Simulation summary

formula & method & remark & result \\
\hline
glassy Si-Y-B-O-N (cation ratio Si:Y:B = 45:35:20, N/(N+O) = 0.5) & r²SCAN+rVV10 & a learned potential made the glass & density 3.763 g/cm³; Young's modulus 127 GPa; mean coordination of the cations 4.62; mean bond length 1.986 Å; formation energy -2.25 eV/atom \\
glassy Si$_{0.64}$Ge$_{0.27}$B$_{0.09}$O$_x$ & r²SCAN+rVV10 & a learned potential made the glass & density 2.538 g/cm³; Young's modulus 48.2 GPa; mean coordination of the cations 3.93; mean bond length 1.640 Å; formation energy -2.57 eV/atom \\
glassy Si$_{0.5}$Ba$_{0.35}$Ti$_{0.15}$O$_x$ & r²SCAN+rVV10 & a learned potential made the glass & density 3.913 g/cm³; Young's modulus 56.9 GPa; mean coordination of the cations 5.44; mean bond length 2.245 Å; formation energy -3.19 eV/atom \\
non-crystalline Co–Fe–Ta–Ga (36 at.% Co, 36 at.% Fe, 20 at.% Ta and 8 at.% Ga) & DFT-r2SCAN & a learned potential made the glass & density 10.68 g/cm³; mean coordination 12.5; mean bond length 2.646 Å; formation energy 0.0408 eV/atom \\
amorphous Al40.5Si37.5Ta12Y10 oxide & a learned potential & - & density 3.499 g/cm³; number density 73.07 atoms/nm³; mean coordination of the cations 4.539 \\
glassy SiBO$_x$ (Si:B = 94:6) & r²SCAN+rVV10 & a learned potential made the glass & density 2.211 g/cm³; Young's modulus 64.1 GPa; mean coordination of the cations 3.94; mean bond length 1.609 Å; formation energy -2.94 eV/atom \\
glassy Ge–Sb–S (25 at.% Ge, 24 at.% Sb and 51 at.% S) & a learned potential & - & density 3.862 g/cm³; number density 36.50 atoms/nm³; mean coordination 2.776 \\
glassy Ge–As–S (19 at.% Ge, 20 at.% As and 61 at.% S) & a learned potential & - & density 2.772 g/cm³; number density 34.53 atoms/nm³; mean coordination 2.588 \\
amorphous Hf52Sc24Si17Al7 oxynitride with 50% N & r²SCAN+rVV10 & a learned potential made the glass & density 7.206 g/cm³; Young's modulus 153 GPa; mean coordination of the cations 5.37; mean bond length 2.074 Å; formation energy -2.55 eV/atom \\
glassy zirconia & r²SCAN+rVV10 & a learned potential made the glass & density 5.580 g/cm³; Young's modulus 142 GPa; mean coordination of the cations 6.58; mean bond length 2.134 Å; formation energy -3.67 eV/atom \\
glassy Ge–P–Te–Se (5 at.% Ge, 15 at.% P, 45 at.% Te and 35 at.% Se) & r²SCAN+rVV10 & a learned potential made the glass & density 4.825 g/cm³; Young's modulus 17.9 GPa; mean coordination 2.38; mean bond length 2.546 Å; formation energy 0.0537 eV/atom \\
glassy Sb–Se (5 at.% Sb and 95 at.% Se) & r²SCAN+rVV10 & a learned potential made the glass & density 4.295 g/cm³; Young's modulus 11.7 GPa; mean coordination 2.07; mean bond length 2.402 Å; formation energy 0.0658 eV/atom \\
glassy Si-Mg-Ta-Al-O-N (cation ratio Si:Mg:Ta:Al = 35:29:24:12, N/(N+O) = 0.4) & a learned potential & - & density 4.554 g/cm³; number density 78.92 atoms/nm³; mean coordination of the cations 4.563 \\
non-crystalline Fe–Co–B–P (68 at.% Fe, 22 at.% Co, 5 at.% B and 5 at.% P) & DFT-r2SCAN & a learned potential made the glass & density 7.660 g/cm³; mean coordination 12.5; mean bond length 2.542 Å; formation energy 0.0270 eV/atom \\
glassy Sb–Te–S (5 at.% Sb, 47 at.% Te and 48 at.% S) & r²SCAN+rVV10 & a learned potential made the glass & density 4.414 g/cm³; Young's modulus 17.4 GPa; mean coordination 2.17; mean bond length 2.521 Å; formation energy 0.103 eV/atom \\
non-crystalline Zr–La–Ti (67 at.% Zr, 28 at.% La and 5 at.% Ti) & DFT-r2SCAN & a learned potential made the glass & density 6.415 g/cm³; mean coordination 12.1; mean bond length 3.338 Å; formation energy 0.181 eV/atom \\